DFT results

crystal & space group & case & functional & remark & result \\
\hline
single Cl-for-O substitution in an amorphous oxide with cation composition In:Ga:Zn = 3:2:1 & - & mean over sites & r2SCAN + transition-state theory & a learned potential made the glass; not checked against measurements; a lower hop is often missed; one hop doesn't show how mobile it is & log10 of the lowest-barrier hop's rate per second (charge +1, Cl moves to another place, at 100 °C) -9.8; log10 of the lowest-barrier hop's rate per second (charge +1, Cl moves to another place, at 250 °C) -3.2; log10 of the lowest-barrier hop's rate per second (charge +1, Cl moves to another place, at 400 °C) 0.5 \\
freestanding rutile-type TiO2 (P42/mnm) nanosheet with (101) faces and a thickness of 6 cation layers & - & 2×1 cell, with 1 × (3 O replaced by 2 N) on each face per 50 Å² cell & one-shot HSE06 on r2SCAN+rVV10 orbitals and geometries & this method missed its lab check; the k-mesh can miss a band edge & ionisation energy (from the bulk band edge, mean of both faces) 8.09 eV \\
amorphous In-Zn-O with In:Zn = 1:1 & - & O atom (bonded to 4 In; to 3 In and 1 Zn without the defect; 2.44 Å from the defect) at an O vacancy with one H 2.3 Å away (charge -1; as H on metal; the missing O was bonded to 1 In and 3 Zn; the metals nearest to the vacant site are In at 1.5 Å, Zn at 1.7 Å, Zn at 1.9 Å, Zn at 2.4 Å and Zn at 3.4 Å) & r2SCAN meta-GGA & such values missed their lab check; a learned potential made the glass; it may ionize in a larger cell; metals trap two of the electrons, and in HSE06 such forms are almost never as stable as charge +1 & quadrupole coupling C_Q of ¹⁷O 3.18 MHz; field-gradient asymmetry η 0.24 \\
bond scission in a free W(PF3)4 molecule to form W(PF3)3 and PF3 & - & - & B2GP-PLYP-D3(BJ)//ωB97X-D3(BJ) & not checked against measurements & bond dissociation energy at 0 K 1.95 eV \\
gaseous CuC10H19N2 in the saturated vapor over solid Cu2(C10H19N2)2 (C10H19N2 has SMILES CC(C)(C)N=C1CCC(C)(C)[N-]1) & - & molecular crystal, space group P21/c, 2 formula units per primitive cell & rev-vdW-DF2 & this method missed its lab check on differences between like compounds; melting and decomposition are ignored; this method overstates metal-organics' vapor pressures, on average over tenfold; this functional's sublimation energies depend on the pseudopotentials & mole fraction (at the temperature where the vapor pressure is 1 Torr) 5.8e-16 \\
an O vacancy near the interface of SiO2 on the polar faces of 4H-SiC & - & 5.0 Å into the amorphous SiO2 from interface 1, the Si face, (0001), of 4H-SiC against SiO2 & TASK & one site in one model; shallow levels aren't counted & stable charge across the gap of 4H-SiC 0.00 e \\
hexagonal boron nitride & - & Be_B-N_B complex, at the measured lattice, charge 0, spin 1/2, about Cs symmetry, nucleus: N with 3 N at 1.34 to 1.40 Å, part of the defect and with the most spin & r2SCAN on HSE06 geometries & in a test radical the isotropic part was over 25% off the all-electron value & isotropic ¹⁴N hyperfine coupling a 43.8 MHz; axial ¹⁴N hyperfine coupling b (A∥ = a + 2b) 31.0 MHz \\
4H-carborundum & P63mc, no. 186 & Ga_Si-H_i complex, 4H polytype, charge -1, spin 1/2, on the quasi-cubic site of Si, about Cs symmetry, nucleus: Si with 4 C at 1.89 to 1.91 Å and 1 H at 2.00 Å, 2.0 Å from the atom with the most spin & DD-PBE0 on HSE06 geometries & this charge is never the stable one & net spin on the atom (in its Voronoi cell) 0.016 electrons \\
interfacial N dangling bond backed by two Al and one Ga, with F added, in Si3N4 on the polar faces of Al0.25Ga0.75N & - & 1.0 Å into the Al0.25Ga0.75N from interface 2, the N face, (000-1), of Al0.25Ga0.75N against Si3N4 & HSE06 hybrid DFT & one site in one model; shallow levels aren't counted; a lower structure may be missing; the passivant doesn't stay bonded at the defect; the defect moves or rebonds away from this site; a nearby site is lower; a lower state of another sort isn't counted; its depth differs with its charge & stable charge with the Fermi level at the VBM of Al0.25Ga0.75N 0.00 e; stable charge with the Fermi level at the CBM of Al0.25Ga0.75N -2 e \\
CuCl (110) surface & - & reaction Cu(PMe3)2* + Cl* → Cu vacancy + CuCl(PMe3)2(g) at a top Cu atom (originally bonded to 3 Cl), 1.60 nm² cell & r2SCAN+rVV10 & not checked against measurements; a state may be metastable; the whole slab distorted, so it may not be the real surface & desorption energy of the etch product 2.18 eV \\
α-Ga2O3 (R-3c) with H on 2.08% of the O sites (1.3×10²¹ cm⁻³) & - & periodic array of neutral dopants, at the undoped r2SCAN lattice, no spin-orbit coupling & TASK on r2SCAN geometries & the same calculation in HSE06 missed its lab check; the mass is rough, as the band is strongly mixed & optical effective mass of the electrons 0.795 m_e; unscreened plasma energy 1.50 eV \\
bare α-Al2O3(0001) & - & reaction SiH(NMe2)3 → SiH(NMe2)2* + NMe2* (dissociative adsorption), 1.37 nm² cell & HSE06-D3(BJ)//r2SCAN+rVV10 & - & calculated gap of the thin slab with its surface states (before the step) 6.16 eV; highest occupied level of the slab (before the step, relative to vacuum) -7.44 eV; lowest unoccupied level of the slab (before the step, relative to vacuum) -1.28 eV; calculated gap of the thin slab with its surface states (at the transition state) 5.36 eV \\
As-substituted CdTe (F-43m, 3.12% As occupancy on the Te site, 4.5×10²⁰ cm⁻³) & - & periodic array of neutral dopants, at the undoped r2SCAN+rVV10 lattice, no spin-orbit coupling & r2SCAN meta-GGA & not checked against measurements & Fermi level below the valence band edge (undoped host with as many holes in jellium) 0.126 eV \\
AlSb & F-43m & recoiling Sb atom, bonded to 4 Al, 144-atom cell at 0 K, kicked along [-0.08 -1 -0.75], 33° from pointing at a bonded neighbour, on a line that passes 0.7 Å from the Sb atom 4.3 Å ahead, one trajectory after a recoil of 24.8 eV & r2SCAN meta-GGA & not checked against measurements & energy stored in the relaxed damage 3.84 eV \\
interstitial-type In defect near the boundary of non-crystalline Al2O3 on non-crystalline InGaZn4O7 & - & 4.5 Å into the amorphous Al2O3 from interface 2, bonded to 6 O at charge +3, bonded to 1 Al + 1 O at charge +1 & HSE06 hybrid DFT & one site in one model; one charge is only metastable; this method missed its lab check; includes rebonding & mass-weighted displacement ΔQ between the charge states (+3/+1) 11.0 amu^½ Å \\
w-ZnO:Cd with Cd at 8.33% of cation sites & - & (0001) film at +2% biaxial strain, one quasi-random Zn44Cd4O48 cell & DFT-LDA & not checked against measurements & static permittivity perpendicular to c (at fixed strain) 10.27; static permittivity along c (at fixed strain) 11.10 \\